Calculated properties

[HSE06 ΔSCF] amorphous HfO2 on amorphous InGaZn4O7, O atom (bonded to 3 Zn at 1.92 to 2.22 Å and 1 Hf at 2.17 Å; 3.3 Å from the defect's centre; 1.2 Å into the amorphous InGaZn4O7 from the interface) at an O vacancy with added 2 H (charge +2; 0.1 Å into the amorphous InGaZn4O7 from the interface) in a stack (remark: atoms' shifts narrowly missed their lab check; one small model of the interface; includes a wider rearrangement of the stack): ΔBE(O 1s) vs. the interior mean of defect-free amorphous InGaZn4O7 = 0.31 eV
[HSE06 ΔSCF on r2SCAN geometries] amorphous InGaZnO4, O atom (neighbours Zn at 1.94 Å (which has 4 O), In at 2.07 Å (6 O), In at 2.18 Å (6 O), In at 2.34 Å (6 O); 3.59 Å from the defect) at an O vacancy (charge +2; the missing O was bonded to 2 Ga and 1 Zn; nearest metals Zn at 1.9 Å, Ga at 2.1 Å, Ga at 2.7 Å, In at 3.6 Å and Ga at 3.8 Å) (remark: not checked against measurements; a learned potential made the glass; includes a lasting rearrangement of the glass; without the cell's charged background, about 0.2 eV higher per unit of positive charge): oxygen 1s core-level binding energy minus its mean value in the film without defects = -0.64 eV
[HSE06 ΔSCF on r2SCAN geometries] non-crystalline In–Ga–Zn oxide with [In]:[Ga]:[Zn] = 4:1:1, O atom (of a hydroxyl; neighbours In at 2.16 Å (which has 5 O), In at 2.18 Å (5 O); H at 0.982 Å; 0.98 Å from the defect) at an O vacancy holding two H (charge +2; as one H on metal and a hydroxyl; the missing O was bonded to 3 In and 1 Ga; nearest metals In at 2.2 Å, In at 2.2 Å, In at 2.3 Å, Ga at 2.4 Å and In at 3.1 Å) (remark: a learned potential made the glass; without the cell's charged background, about 0.2 eV higher per unit of positive charge): oxygen 1s core-level binding energy minus its mean value in the film without defects = 1.24 eV
[HSE06 ΔSCF] model structure 2 for the SiO2-on-Si(001) system, O atom (bonded to 2 Si at 1.61 to 1.65 Å with an angle of 137°; 2.3 Å from the defect's centre; 0.3 Å into the amorphous SiO2 from the interface) at an O vacancy with added H (charge -1; 1.1 Å into the Si from the interface) in a stack (remark: atoms' shifts narrowly missed their lab check; one small model of the interface; the passivant doesn't stay bonded at the defect): ΔBE(O 1s) vs. the interior mean of defect-free amorphous SiO2 = -1.28 eV
[PBEsol ΔSCF on r2SCAN+rVV10 geometries] bare Mo(110) surface, O atom (bonded to H, and to 3 Mo of the surface) of intact adsorbed OH, θ = 0.89 nm⁻² (remark: not checked against measurements): work-function-corrected O 1s binding energy shift vs. O with 2 bonded H neighbours in H2O vapour (Φ of the adsorbate-free surface added) = -2.65 eV
[PBEsol ΔSCF on r2SCAN+rVV10 geometries] amorphous Ta2O5 with 4.7 OH per nm², O atom (in Cl2HHfO; bonded to H and Hf; accepting an H bond from O) of the adsorbed product of the step O-HfCl3* + H2O → O-HfCl2(OH)* + HCl (earlier: HfCl4 binds at O-H and loses Cl as HCl), coverage 0.79 per nm² (remark: not checked against measurements; one small patch, and a learned potential made the glass; the surface is metastable, as it has a lower form; the product may have lower forms): XPS chemical shift of O 1s vs. O bonded to 2 H in H2O(g) = -3.73 eV
[HSE06 ΔSCF on r2SCAN geometries] m-HfO2, Sn-for-Hf substitution, charge -2, atom: O with 2 Hf at 1.98 to 2.07 Å and 1 Sn at 2.16 Å, 2.2 Å from the defect (remark: such values missed their lab check): O 1s core-level shift relative to the same site in the perfect crystal = -0.91 eV, ΔE_B(O 1s) relative to the perfect-crystal O site average = -1.17 eV
[HSE06 ΔSCF on r2SCAN geometries] non-crystalline In–Ga–Zn oxide with [In]:[Ga]:[Zn] = 3:1:2, O atom (of a hydroxyl; neighbours In at 2.29 Å (which has 6 O), In at 2.32 Å (5 O), In at 2.37 Å (4 O); H at 0.977 Å; 0.98 Å from the defect) at interstitial H (charge -1; as a hydroxyl; nearest metals In at 2.7 Å, In at 2.8 Å, In at 2.8 Å, Ga at 2.9 Å and Zn at 3.3 Å) (remark: a learned potential made the glass; it may ionize in a larger cell; metals trap two of the electrons, and in HSE06 such forms are almost never as stable as charge +1; without the cell's charged background, about 0.2 eV higher per unit of positive charge): oxygen 1s core-level binding energy minus its mean value in the film without defects = 1.47 eV
[r2SCAN ΔSCF] non-crystalline In–Ga–Zn oxide with [In]:[Ga]:[Zn] = 1:3:2, O atom (neighbours Ga at 1.86 Å (which has 5 O), Zn at 2.00 Å (5 O), In at 2.20 Å (6 O), Zn at 2.40 Å (4 O); 2.91 Å from the defect) at interstitial H (charge -1; as H on metal; nearest metals Zn at 1.6 Å, Ga at 2.2 Å, Zn at 2.7 Å, Ga at 2.9 Å and In at 3.0 Å) (remark: not checked against measurements; a learned potential made the glass; usually not the lowest form at this charge; without the cell's charged background, about 0.2 eV higher per unit of positive charge): oxygen 1s core-level binding energy minus its mean value in the film without defects = -0.12 eV
[r2SCAN ΔSCF] monoclinic ZrO2, F–vacancy complex (F_O–V_O), charge +1, on the O site with 4 Zr at 2.15 to 2.27 Å and the O site with 3 Zr at 2.05 to 2.16 Å, atom: O with 4 Zr at 2.13 to 2.33 Å, 2.6 Å from the defect (remark: such values missed their lab check): O 1s core-level shift relative to the same site in the perfect crystal = 0.37 eV, ΔE_B(O 1s) relative to the perfect-crystal O site average = 0.60 eV, initial-state O 1s binding-energy shift with respect to the corresponding site in the pristine crystal = 0.44 eV, ΔE_B(O 1s) due to final-state effects (vs. the same site in the pristine host) = -0.07 eV
[HSE06 ΔSCF on r2SCAN geometries] bixbyite In2O3, Te-for-O substitution, charge 0, atom: O with 4 In at 2.07 to 2.25 Å, 4.4 Å from the defect (remark: such values missed their lab check): O 1s BE shift vs. pristine crystal = 0.41 eV
[LAK ΔSCF on r2SCAN geometries] amorphous In-Zn oxide (In:Zn = 1:3), O atom (neighbours Zn at 2.00 Å (which has 5 O), In at 2.03 Å (5 O), In at 2.05 Å (4 O); 2.31 Å from the defect) at an O vacancy (charge +2; the missing O was bonded to 2 In and 2 Zn; nearest metals In at 2.1 Å, Zn at 2.6 Å, Zn at 2.6 Å, In at 2.7 Å and Zn at 3.2 Å) (remark: not checked against measurements; a learned potential made the glass; includes a lasting rearrangement of the glass; without the cell's charged background, about 0.2 eV higher per unit of positive charge): oxygen 1s core-level binding energy minus its mean value in the film without defects = 0.44 eV